At the r2SCAN meta-GGA level, SmCoSi (P4/nmm) (remark: The state that began with all its spins parallel has moments of quite other sizes, and lies 13 meV per spin above this order in r2SCAN, which is far less than in the model. So its spins don't follow the model, and none of these values can be relied on) shows a Weiss temperature neglecting the 4f magnetic moments of -129 K.
At the r2SCAN meta-GGA level, Sm2Tc2O7 (Fd-3m) shows a Weiss temperature neglecting the 4f magnetic moments of -251 K.